Calculations on a V₃Ir/Ga₂AsP(110) Schottky junction with r²SCAN with HSE06 band edges (remark: this method failed its lab check) yield an n-type barrier height of 0.96 eV and a p-type barrier height of 0.85 eV.
With r²SCAN with hybrid band edges, we obtain for the B₀.₆Sm₀.₄O₁.₅/single-layer WSe₂ interface (remark: a learned potential made the glass; this method failed its lab check; 4f levels left out) a conduction band offset (B₀.₆Sm₀.₄O₁.₅ relative to WSe₂) of 2.225 eV and a valence band offset (hole barrier) of 3.255 eV.
With r²SCAN+rVV10 with HSE06 band edges, we obtain for In(101) deposited on lithium niobate-type LiNbO₃(112̄0) an n-type barrier height of 0.52 eV.
With r²SCAN with HSE06 band edges, we obtain for La5Si3 on Ge(111) an n-type barrier height of 0.47 eV and a p-type barrier height of 0.18 eV.